First-principles data

compound  symmetry  case  method  remark  result
fluorine incorporated in place of oxygen in an amorphous oxide of In, Ga and Zn in the atomic ratio 4:2:3  -  site average, E_F at the conduction-band edge, referenced to ½F2 and ½O2  DD-PBE0  a learned potential made the glass; not checked against measurements; some of its traps are shallow in r2SCAN, and may ionise in a larger cell  defect formation energy, q = -1 0.17 eV
Ca–Se pair (neutral atoms, isolated)  -  state: lowest found, energy reference: free atoms  scalar-relativistic PBE0  not checked against measurements  potential energy of interaction with the atoms 0.6 Å apart 692.3 eV; potential energy of interaction with the atoms 0.7 Å apart 424.4 eV; potential energy of interaction with the atoms 0.8 Å apart 274.7 eV; potential energy of interaction with the atoms 0.9 Å apart 181.3 eV; potential energy of interaction with the atoms 1 Å apart 119.6 eV; potential energy of interaction with the atoms 1.1 Å apart 78.63 eV
Si-N bond-breaking reaction in wet etching of silicon nitride by aqueous HF plus H3O⁺ (cluster model Si(NH2)3-NHSi(NH2)3)  -  3 additional explicit water molecules, 1 M preassociated etchant, associative pathway  ωB97M-V/SMD//B3LYP-D4  this method missed its lab check  electronic energy of the sixth intermediate relative to the separated reactants (adduct) -228.4 kJ/mol; electronic energy of the seventh transition state relative to the separated reactants (H transfer) -219.5 kJ/mol; electronic energy of the seventh intermediate relative to the separated reactants (adduct) -236.2 kJ/mol; electronic energy of the eighth transition state relative to the separated reactants (Si-N breaks) -217.1 kJ/mol; electronic energy change from the isolated reactants to the product complex -261.0 kJ mol⁻¹
polar Pca2₁ HfO2 with cation-site Ta and anion-site N fractions of 3.12% and 1.56% respectively  -  zero stress, single Hf31TaO63N SQS, homogeneous polarization switching via Pbcm, O ions crossing the cation planes  DFT-LDA  not checked against measurements  barrier height for polarization switching 156.3 meV per formula unit; ΔE between final and initial polarization states, E_final − E_initial, with dopants kept on their original sites 2.4 meV per formula unit; half of the polarisation reversal 2P_s along the c-axis 67.3 μC cm⁻²
gaseous TiCl2(NH3)  -  name: amminedichlorotitanium  ωB97M-V//ωB97X-D3(BJ)  -  Ti 3d character of the vertically ionized orbital 74 %; Ti 4s character of the vertically ionized orbital 19 %; hole-orbital weight outside the occupied free-atom shells (vertical ionization) 4 %; rms radius of the hole orbital for vertical ionization 1.4 Å
CoI2  C2/m, no. 12  -  optB88-vdW//rev-vdW-DF2  not checked against measurements; open d shells are described poorly without a U  E_f (from solid Co and I₂ gas) -0.35 eV atom⁻¹
gas-phase ion-pair formation e⁻ + Hf(MeCp)Me(OMe) → HfMe(OMe)⁺ + MeCp⁻ + e⁻  -  -  ωB97M-V//ωB97X-D3(BJ)  not checked against measurements  thermochemical reaction threshold ΔE(0 K) 9.03 eV
Zn at the coincidence interface of Cu(111) with Ru(0001)  -  one solute atom per 0.72 nm², matched at 13:12 surface cells, rotated by 16.1°, Ru strained by -2.7% and -2.7%  GGA-PBEsol  not checked against measurements; an idealized interface, with no sites tried inside the Ru  ΔE_seg for the most stable segregation site, bulk Cu substitutional reference (negative = attractive) -0.13 eV
gaseous Si(iBu)Cl  -  name: chloro(isobutyl)silicon  ωB97M-V//ωB97X-D3(BJ)  not checked against measurements  adiabatic ionisation energy 8.11 eV
the reaction IrH(CO)3* + H* → Ir(CO)3* + H2* on Ir(111)  -  -  r2SCAN+rVV10//rev-vdW-DF2  this method puts whole depositions too far uphill  reaction energy E_rxn, non-interacting separate adsorbates 1.04 eV
reaction Mo((CH3)3CN)2(N(CH3)2)* → Mo((CH3)3CN)(N(CH3)2)* + (CH3)3CN* on Si-terminated hexagonal MoSi2(10-11)  -  -  harmonic transition-state theory on optB88-vdW//rev-vdW-DF2  the same calculation in rev-vdW-DF2 missed its lab check on barriers  log10 of the forward rate constant in s⁻¹ at 200 °C 5.0; log10 of the forward rate constant in s⁻¹ at 300 °C 6.3; log10 of the forward rate constant in s⁻¹ at 400 °C 7.3; log10 k_b (s⁻¹ per site, unit coverages) at 300 °C 2.8
gas-phase reaction e + SiCl2(AsH3) → SiCl(AsH3) + Cl⁺ + 2e  -  -  CCSD(T)//ωB97X-D3(BJ)  not checked against measurements  thermochemical reaction threshold ΔE(0 K) 17.07 eV
underdense amorphous InGaZnO4 of density 4.75 g/cm³  -  In atom (with a share of the trapped electrons; neighbours O at 2.10, 2.14 and 2.21 Å; nearest metal Zn at 2.63 Å; 4.96 Å from the defect) at interstitial H (charge -1; as a hydroxyl; nearest metals Zn at 2.4 Å, In at 2.7 Å, Ga at 3.0 Å, Zn at 3.4 Å and Zn at 4.0 Å)  HSE06 ΔSCF on r2SCAN geometries  not checked against measurements; a learned potential made the glass; metals trap two of the electrons, and in HSE06 such forms are almost never as stable as charge +1; includes a lasting rearrangement of the glass; without the cell's charged background, about 0.2 eV higher per unit of positive charge  core-electron binding energy shift ΔCEBE of In 3d from the In mean in the defect-free film -0.63 eV
C2/m β-Ga2O3 with 4.17% Si-for-Ga substitution (1.6×10²¹ dopants per cm³)  -  r2SCAN cell dimensions of the dopant-free crystal, periodic neutral dopants on 4-coordinate sites with O ligands, local point group m, spin-orbit effects excluded  LAK on r2SCAN geometries  the same calculation in HSE06 missed its lab check  theoretical doping-induced band gap change between the host-like band edges -0.016 eV
nitrogen incorporated in place of oxygen in an amorphous oxide of In, Ga and Zn in the atomic ratio 2:2:1  -  O site coordinated by one Ga (1.93 Å), two In (2.09, 2.15 Å) and one Zn (2.15 Å) in the pristine host, Fermi level at CBM, relative to ½N2 and ½O2  DD-PBE0  a learned potential made the glass; not checked against measurements, and a related check on crystals missed; a single hole may be bound too weakly; one site in one model  defect formation energy, q = 0 4.95 eV
aqueous [Ni(C7H4O3)(H2O)4]  -  octahedral, triplet, ligand bound by 1 carboxyl O and 1 phenolic O; ligand, in any protonation state: salicylate  ωB97M-V/SMD//B3LYP-D4 with 12 explicit outer waters  -  summed IAO partial charge of the outer waters 0.00 e
MeNH2 adsorbed on bare Si(100), with buckled dimers (p(2×2))  -  coverage 0.85 per nm², intact  RPBE-D3//r2SCAN+rVV10  the same calculation in r2SCAN+rVV10 missed its lab check  E_ad (negative values indicate attraction to the surface) -1.56 eV
single Mo atom on unsupported monolayer hexagonal BN with one B vacancy at 6% equibiaxial tensile strain  -  -  rev-vdW-DF2 on r2SCAN+rVV10 geometries  the same calculation in r2SCAN+rVV10 missed its lab check  depth of the deepest binding site below the free-atom energy (positive if bound) 10.19 eV; saddle-point energy for passing through, measured from the free-atom limit -9.74 eV; energy at the most stable site relative to an adatom on the pristine sheet -9.87 eV; energy at the through-sheet saddle point with respect to an adatom on the defect-free sheet -9.42 eV
clean ruthenium (0001) surface  -  reaction Ta(NMe2)5 → C10H29N5Ta* + H* (by C-H scission; Ta(NMe2)5 = pentakis(dimethylamido)tantalum), 1.01 nm² of surface per supercell  RPBE//r2SCAN+rVV10  r2SCAN+rVV10 missed its lab check on barriers  reaction barrier from the adsorbed state 0.26 eV; transition-state energy referenced to the reactants at infinite separation 2.72 eV
H penetration into W(110)  -  1.8 H nm⁻², initial state: lowest-energy site ≤ 2.15 Å deep, final state: lowest-energy site 2.15–4.3 Å deep  BEEF-vdW on rescaled rev-vdW-DF2 geometries  -  overall ΔE‡ (no ZPE correction) 0.37 eV
acid hydrolysis of the P–O bond in PO(OH)2-OPO(OH)2 (a cluster model of phosphosilicate glass) by H3O⁺ in aqueous solution  -  3 added explicit waters, c(etchant) = 1 mol/L, along the associative path  DLPNO-CCSD(T)/CBS//B3LYP-D4 plus ωB97M-V/SMD solvation  this method missed its lab check; the change with temperature is unreliable; probably too high, as the hydronium must stay beside the bond  log10(k_Eyring/s⁻¹) per bond at 80 °C with 1 mol/L etchant -1.5; log10(k_Eyring/s⁻¹) per bond at 160 °C with 1 mol/L etchant -0.8
HexSH adsorbed on α-cristobalite SiO2(101) with 2.4 OSiMe3 and 2.4 OH per nm²  -  molecular adsorption, coverage 0.61 nm⁻²  ωB97M-V//r2SCAN+rVV10  not checked against measurements; one of several forms of this termination  E_ad (negative values indicate attraction to the surface) -0.69 eV
gaseous Al(C2H5)3  -  10 Pa in 100 Pa of N2  unimolecular rate theory on PBE0-D3(BJ)  the same calculation in ωB97M-V missed its lab check on main-group rates  log10 of the total unimolecular decomposition rate constant in s⁻¹ at 100 °C, one-step channels -4.6; log10 of the total unimolecular decomposition rate constant in s⁻¹ at 200 °C, one-step channels -0.8; log10 of the total unimolecular decomposition rate constant in s⁻¹ at 300 °C, one-step channels 1.6; log10 of the total unimolecular decomposition rate constant in s⁻¹ at 400 °C, one-step channels 3.3; decomposition temperature at a total one-step unimolecular rate of 0.01 s⁻¹ 165 °C
zinc-blende GaAs  F-43m  S on As's site next to Si on As's site, charge 0, Cs symmetry, local vibrational mode: the 2nd highest of 3  r²SCAN  -  ²⁸Si→³⁰Si isotope shift of the harmonic frequency for the defect's Si atom -10.6 cm-1